Computed values

Calculations on HF adsorbed on the Co(0001) surface with optB88-vdW//rev-vdW-DF2 (remark: the same calculation in rev-vdW-DF2 missed its lab check on binding energies) yield an adsorption free energy in the harmonic approximation at 200 °C and 10 Pa of 0.69 eV, an adsorption free energy in the harmonic approximation at 300 °C and 10 Pa of 0.87 eV and an adsorption free energy in the harmonic approximation at 400 °C and 10 Pa of 1.05 eV.

With optB88-vdW//rev-vdW-DF2, we obtain for BH₂OH adsorbed on the Mo(321) surface (remark: the same calculation in rev-vdW-DF2 missed its lab check on binding energies) an adsorption free energy in the harmonic approximation at 200 °C and 10 Pa of -0.71 eV, an adsorption free energy in the harmonic approximation at 300 °C and 10 Pa of -0.45 eV and an adsorption free energy in the harmonic approximation at 400 °C and 10 Pa of -0.18 eV.

With r2SCAN+rVV10//rev-vdW-DF2, we obtain for surface-bound Zn(C₂H₅)(hfacac) on Rh(111) (hfac: hexafluoroacetylacetonate) (remark: the same calculation in rev-vdW-DF2 missed its lab check on binding energies; the slab's lower magnetic state isn't used) an adsorption free energy in the harmonic approximation at 200 °C and 10 Pa of -1.88 eV, an adsorption free energy in the harmonic approximation at 300 °C and 10 Pa of -1.56 eV and an adsorption free energy in the harmonic approximation at 400 °C and 10 Pa of -1.24 eV.

Calculations on Al(Me-amd)Cl2 adsorbed on Al-terminated RuAl(100) (Me-amd: N,N'-dimethylacetamidinate) with optB88-vdW//rev-vdW-DF2 (remark: the same calculation in rev-vdW-DF2 missed its lab check on binding energies) yield an adsorption free energy in the harmonic approximation at 200 °C and 10 Pa of -0.83 eV, an adsorption free energy in the harmonic approximation at 300 °C and 10 Pa of -0.49 eV and an adsorption free energy in the harmonic approximation at 400 °C and 10 Pa of -0.17 eV.

With optB88-vdW//rev-vdW-DF2, we obtain for N₂ adsorbed on the Hf/N-terminated HfN(100) surface (remark: the same calculation in rev-vdW-DF2 missed its lab check on binding energies; the program warned about an electronic state) an adsorption free energy in the harmonic approximation at 200 °C and 10 Pa of 0.30 eV, an adsorption free energy in the harmonic approximation at 300 °C and 10 Pa of 0.51 eV and an adsorption free energy in the harmonic approximation at 400 °C and 10 Pa of 0.72 eV.

Calculations on SiH₃I on Si-terminated TaSi₂(101̄2) with optB88-vdW//rev-vdW-DF2 (remark: the same calculation in rev-vdW-DF2 missed its lab check on binding energies) yield an adsorption free energy in the harmonic approximation at 200 °C and 10 Pa of 0.71 eV, an adsorption free energy in the harmonic approximation at 300 °C and 10 Pa of 0.93 eV and an adsorption free energy in the harmonic approximation at 400 °C and 10 Pa of 1.15 eV.

With rev-vdW-DF2, we obtain for SiH₃I adsorbed on Si-terminated t-WSi₂(112) (remark: this method missed its lab check on binding energies) an adsorption free energy in the harmonic approximation at 200 °C and 10 Pa of 0.66 eV, an adsorption free energy in the harmonic approximation at 300 °C and 10 Pa of 0.89 eV and an adsorption free energy in the harmonic approximation at 400 °C and 10 Pa of 1.11 eV.

With rev-vdW-DF2, we obtain for SiBr₂ adspecies on the Si termination of C54 TiSi₂(111) (remark: this method missed its lab check on binding energies; some starts fell apart, so it may be short-lived) an adsorption free energy in the harmonic approximation at 200 °C and 10 Pa of -0.70 eV, an adsorption free energy in the harmonic approximation at 300 °C and 10 Pa of -0.44 eV and an adsorption free energy in the harmonic approximation at 400 °C and 10 Pa of -0.18 eV.

Calculations on the BH₂OC(CH₃)(CHC(CH₃)(O)) surface species on Cu(111) with r2SCAN+rVV10//rev-vdW-DF2 (remark: the same calculation in rev-vdW-DF2 missed its lab check on binding energies) yield an adsorption free energy in the harmonic approximation at 200 °C and 10 Pa of 0.63 eV, an adsorption free energy in the harmonic approximation at 300 °C and 10 Pa of 0.90 eV and an adsorption free energy in the harmonic approximation at 400 °C and 10 Pa of 1.16 eV.

Calculations on CH3CHNCH3 adsorbed on Ru(10-11) with r2SCAN+rVV10//rev-vdW-DF2 (remark: the same calculation in rev-vdW-DF2 missed its lab check on binding energies) yield an adsorption free energy in the harmonic approximation at 200 °C and 10 Pa of -1.23 eV, an adsorption free energy in the harmonic approximation at 300 °C and 10 Pa of -0.93 eV and an adsorption free energy in the harmonic approximation at 400 °C and 10 Pa of -0.64 eV.

Calculations on IrCl₃ adsorbed on the Ir(111) surface with r2SCAN+rVV10//rev-vdW-DF2 (remark: the same calculation in rev-vdW-DF2 missed its lab check on binding energies) yield an adsorption free energy in the harmonic approximation at 200 °C and 10 Pa of -3.51 eV, an adsorption free energy in the harmonic approximation at 300 °C and 10 Pa of -3.21 eV and an adsorption free energy in the harmonic approximation at 400 °C and 10 Pa of -2.92 eV.

Calculations on Sc(acac)3 adsorbed on Sc/Si-terminated ScSi(010) (axes c < a < b) (acac: acetylacetonate) with RPBE//rev-vdW-DF2 (remark: the same calculation in rev-vdW-DF2 missed its lab check on binding energies; the program warned about an electronic state) yield an adsorption free energy in the harmonic approximation at 200 °C and 10 Pa of -0.50 eV, an adsorption free energy in the harmonic approximation at 300 °C and 10 Pa of -0.12 eV and an adsorption free energy in the harmonic approximation at 400 °C and 10 Pa of 0.25 eV.

With r2SCAN+rVV10//rev-vdW-DF2, we obtain for CpH adsorbed on Si-terminated IrSi(011) (axes b < a < c) (remark: the same calculation in rev-vdW-DF2 missed its lab check on binding energies) an adsorption free energy in the harmonic approximation at 200 °C and 10 Pa of -0.83 eV, an adsorption free energy in the harmonic approximation at 300 °C and 10 Pa of -0.54 eV and an adsorption free energy in the harmonic approximation at 400 °C and 10 Pa of -0.25 eV.

With optB88-vdW//rev-vdW-DF2, we obtain for Pt(MeCp)(CH3)3 adsorbed on Pt(111) (remark: the same calculation in rev-vdW-DF2 missed its lab check on binding energies) an adsorption free energy in the harmonic approximation at 200 °C and 10 Pa of -0.05 eV, an adsorption free energy in the harmonic approximation at 300 °C and 10 Pa of 0.25 eV and an adsorption free energy in the harmonic approximation at 400 °C and 10 Pa of 0.54 eV.

Calculations on CpH adsorbed on Al/Ir-terminated IrAl(110) with r2SCAN+rVV10//rev-vdW-DF2 (remark: the same calculation in rev-vdW-DF2 missed its lab check on binding energies) yield an adsorption free energy in the harmonic approximation at 200 °C and 10 Pa of -1.02 eV, an adsorption free energy in the harmonic approximation at 300 °C and 10 Pa of -0.73 eV and an adsorption free energy in the harmonic approximation at 400 °C and 10 Pa of -0.44 eV.

Calculations on Al(C₂H₅)Br₂ on Al-terminated Al₃Ta(110) with optB88-vdW//rev-vdW-DF2 (remark: the same calculation in rev-vdW-DF2 missed its lab check on binding energies) yield an adsorption free energy in the harmonic approximation at 200 °C and 10 Pa of -0.76 eV, an adsorption free energy in the harmonic approximation at 300 °C and 10 Pa of -0.48 eV and an adsorption free energy in the harmonic approximation at 400 °C and 10 Pa of -0.21 eV.

Calculations on cyclo[CH2CH2CH2CH2CH2] adsorbed on Co/Si-terminated CoSi(100) with rev-vdW-DF2 (remark: this method missed its lab check on binding energies) yield an adsorption free energy in the harmonic approximation at 200 °C and 10 Pa of 0.53 eV, an adsorption free energy in the harmonic approximation at 300 °C and 10 Pa of 0.77 eV and an adsorption free energy in the harmonic approximation at 400 °C and 10 Pa of 1.01 eV.

Calculations on cyclo[CH2CH2CH2CH2CH2CH2] adsorbed on Si-terminated Mo5Si3(110) with rev-vdW-DF2 (remark: this method missed its lab check on binding energies) yield an adsorption free energy in the harmonic approximation at 200 °C and 10 Pa of 0.61 eV, an adsorption free energy in the harmonic approximation at 300 °C and 10 Pa of 0.83 eV and an adsorption free energy in the harmonic approximation at 400 °C and 10 Pa of 1.04 eV.

Calculations on the SiH₂Cl₂ adsorbate on a Ni/Si-terminated NiSi(010) slab (bulk axes b < a < c) with rev-vdW-DF2 (remark: this method missed its lab check on binding energies) yield an adsorption free energy in the harmonic approximation at 200 °C and 10 Pa of 0.28 eV, an adsorption free energy in the harmonic approximation at 300 °C and 10 Pa of 0.54 eV and an adsorption free energy in the harmonic approximation at 400 °C and 10 Pa of 0.80 eV.

Calculations on CH₃C(CH₂)CH₃ adsorbed on the Al/Rh-terminated RhAl(110) surface with optB88-vdW//rev-vdW-DF2 (remark: the same calculation in rev-vdW-DF2 missed its lab check on binding energies) yield an adsorption free energy in the harmonic approximation at 200 °C and 10 Pa of 0.41 eV, an adsorption free energy in the harmonic approximation at 300 °C and 10 Pa of 0.68 eV and an adsorption free energy in the harmonic approximation at 400 °C and 10 Pa of 0.94 eV.

Calculations on an Al(CH₃)Br₂ adsorbate on γ-phase TiAl(110) with Al termination with optB88-vdW//rev-vdW-DF2 (remark: the same calculation in rev-vdW-DF2 missed its lab check on binding energies; some starts fell apart, so it may be short-lived) yield an adsorption free energy in the harmonic approximation at 200 °C and 10 Pa of -0.46 eV, an adsorption free energy in the harmonic approximation at 300 °C and 10 Pa of -0.19 eV and an adsorption free energy in the harmonic approximation at 400 °C and 10 Pa of 0.07 eV.

With rev-vdW-DF2, we obtain for HI(ads) on nitrogen-terminated ε-TaN(101̄1) (remark: this method missed its lab check on binding energies; some starts fell apart, so it may be short-lived) an adsorption free energy in the harmonic approximation at 200 °C and 10 Pa of -0.03 eV, an adsorption free energy in the harmonic approximation at 300 °C and 10 Pa of 0.19 eV and an adsorption free energy in the harmonic approximation at 400 °C and 10 Pa of 0.41 eV.

With rev-vdW-DF2, we obtain for atomic Cl adsorbed on Mo/N-terminated β-Mo2N(001) (remark: this method missed its lab check on binding energies) an adsorption free energy in the harmonic approximation at 200 °C and 10 Pa of -3.25 eV, an adsorption free energy in the harmonic approximation at 300 °C and 10 Pa of -3.05 eV and an adsorption free energy in the harmonic approximation at 400 °C and 10 Pa of -2.85 eV.

Calculations on Co(EtCp)2 adsorbed on Si-terminated CoSi2(111) with rev-vdW-DF2 (remark: this method missed its lab check on binding energies) yield an adsorption free energy in the harmonic approximation at 200 °C and 10 Pa of -0.26 eV, an adsorption free energy in the harmonic approximation at 300 °C and 10 Pa of 0.05 eV and an adsorption free energy in the harmonic approximation at 400 °C and 10 Pa of 0.36 eV.

Calculations on NiCl₂ adsorbed on the Al/Ni-terminated NiAl(110) surface with optB88-vdW//rev-vdW-DF2 (remark: the same calculation in rev-vdW-DF2 missed its lab check on binding energies) yield an adsorption free energy in the harmonic approximation at 200 °C and 10 Pa of -1.82 eV, an adsorption free energy in the harmonic approximation at 300 °C and 10 Pa of -1.57 eV and an adsorption free energy in the harmonic approximation at 400 °C and 10 Pa of -1.32 eV.

With r2SCAN+rVV10//rev-vdW-DF2, we obtain for adsorbed SiFI₃ on the Si-terminated (011) surface of MnP-type RhSi (axis convention b < a < c) (remark: the same calculation in rev-vdW-DF2 missed its lab check on binding energies; some starts fell apart, so it may be short-lived) an adsorption free energy in the harmonic approximation at 200 °C and 10 Pa of 0.42 eV, an adsorption free energy in the harmonic approximation at 300 °C and 10 Pa of 0.68 eV and an adsorption free energy in the harmonic approximation at 400 °C and 10 Pa of 0.94 eV.

With r2SCAN+rVV10//rev-vdW-DF2, we obtain for SiCl3CH3 adsorbed on Si-terminated ZrSi2(021) (axes c < a < b) (remark: the same calculation in rev-vdW-DF2 missed its lab check on binding energies) an adsorption free energy in the harmonic approximation at 200 °C and 10 Pa of 0.79 eV, an adsorption free energy in the harmonic approximation at 300 °C and 10 Pa of 1.03 eV and an adsorption free energy in the harmonic approximation at 400 °C and 10 Pa of 1.26 eV.

Calculations on CH₂NH adsorbed on the Ni(111) surface with optB88-vdW//rev-vdW-DF2 (remark: the same calculation in rev-vdW-DF2 missed its lab check on binding energies) yield an adsorption free energy in the harmonic approximation at 200 °C and 10 Pa of 0.06 eV, an adsorption free energy in the harmonic approximation at 300 °C and 10 Pa of 0.32 eV and an adsorption free energy in the harmonic approximation at 400 °C and 10 Pa of 0.59 eV.

With optB88-vdW//rev-vdW-DF2, we obtain for PtCl₂* on Si-terminated PtSi(011) (setting with b < a < c) (remark: the same calculation in rev-vdW-DF2 missed its lab check on binding energies) an adsorption free energy in the harmonic approximation at 200 °C and 10 Pa of -3.09 eV, an adsorption free energy in the harmonic approximation at 300 °C and 10 Pa of -2.84 eV and an adsorption free energy in the harmonic approximation at 400 °C and 10 Pa of -2.60 eV.

Calculations on Si₃H₈ adsorption on Ru/Si-terminated CsCl-type RuSi(110) with rev-vdW-DF2 (remark: this method missed its lab check on binding energies; an adsorbate has partly split) yield an adsorption free energy in the harmonic approximation at 200 °C and 10 Pa of -2.35 eV, an adsorption free energy in the harmonic approximation at 300 °C and 10 Pa of -2.03 eV and an adsorption free energy in the harmonic approximation at 400 °C and 10 Pa of -1.72 eV.

With r2SCAN+rVV10//rev-vdW-DF2, we obtain for AlBr₂I adsorbed on the Al/Sc-terminated Al₃Sc(111) surface (remark: the same calculation in rev-vdW-DF2 missed its lab check on binding energies; some starts fell apart, so it may be short-lived) an adsorption free energy in the harmonic approximation at 200 °C and 10 Pa of -0.99 eV, an adsorption free energy in the harmonic approximation at 300 °C and 10 Pa of -0.73 eV and an adsorption free energy in the harmonic approximation at 400 °C and 10 Pa of -0.47 eV.

With rev-vdW-DF2, we obtain for AlCl on Al-terminated Al₃Ti(110) (remark: this method missed its lab check on binding energies) an adsorption free energy in the harmonic approximation at 200 °C and 10 Pa of -0.91 eV, an adsorption free energy in the harmonic approximation at 300 °C and 10 Pa of -0.68 eV and an adsorption free energy in the harmonic approximation at 400 °C and 10 Pa of -0.45 eV.